Calculated properties

formula  symmetry  case  method  remark  result  experiment
ZrWN2  #164  -  SevenNet-l3i5 (machine-learned potential)  -  volume 11.4 Å³ per atom  -
T-La2CuO4  I4/mmm  +2.4% biaxial strain in the (110) plane  PBEsol  -  lattice constant a 3.761 Å; lattice constant c 13.36 Å; density 7.130 g/cm³; mean distance to the nearest neighbour 2.147 Å; shortest distance from Cu to its first shell of neighbours 1.881 Å; longest distance from Cu to its first shell of neighbours 1.881 Å  unstrained La2CuO4 (Cmce): density = 7.03 g/cm³ (single crystal, annealed in N2); unstrained La2CuO4 (tetragonal, I4/mmm): a = 3.81, c = 13.18 Å
ordered In0.5Ga0.5N  #166  -  PBEsol  without LO-TO splitting  highest zone-center phonon 563 cm⁻¹  -
GaScO3  #148  +0.75% uniaxial strain along [11-20]  PBEsol  -  calculated band gap 4.26 eV  -
ordered Hf0.5Zr0.5O2  #115  -1% biaxial strain in the (001) plane  RPBE  -  calculated band gap 4.41 eV  -
CoAl2  #139  -  SevenNet-0 (machine-learned potential)  -  formation energy -0.47 eV per atom  -
ordered Ge2.5Si0.5N4  #82  -  PBE  -  static dielectric constant 11.7  -
CrTiCN  #8  -1.2% biaxial strain in the (001) plane  MACE-MPA-0 (machine-learned potential)  -  energy relative to the unstrained cell 3.205 meV/atom; mean in-plane stress, positive in tension -5.002 GPa  -